formula	symmetry	case	theory	remark	isotropic ⁷⁵As hyperfine coupling a [MHz]	axial ⁷⁵As hyperfine coupling b (A∥ = a + 2b) [MHz]
zinc-blende GaAs	F-43m	Si on Ga's site next to a vacancy of As, charge +1, spin 1/2, about Cs symmetry, nucleus: As with 4 Ga at 2.44 to 2.50 Å, 6.13 Å from the atom with the most spin, mean of 2 alike	HSE06	this charge is never the stable one; the isotropic part lacks core polarization; in a test radical the isotropic part was over 25% off the all-electron value	66.7	10.9